Cu$_{4}$Pd in P4$_{2}$/m, -1.2% (001) biaxial strain by MEAM (force field) -> energy relative to the unstrained cell 1.317 meV/atom, mean in-plane stress, positive in tension -1.542 GPa
AlYCl$_{6}$ in C2, +2% (001) biaxial strain by PET-OMat-S+D3(BJ) (machine-learned potential) -> energy relative to the unstrained cell 3.947 meV/atom, mean in-plane stress, positive in tension 1.183 GPa
Sn$_{5}$STe$_{4}$ in Imm2, +3% (100) biaxial strain by r2SCAN -> energy relative to the unstrained cell 10.48 meV/atom, mean in-plane stress, positive in tension 1.614 GPa
platinum (Pt) in R$\bar{3}$m, +1% (0001) biaxial strain by MEAM (force field) -> energy relative to the unstrained cell 3.190 meV/atom, mean in-plane stress, positive in tension 3.321 GPa